First-principles data

With r²SCAN, we obtain for amorphous Si66Al22B12 oxynitride with 42% N (remark: a learned potential made the glass) a static dielectric constant of 6.23.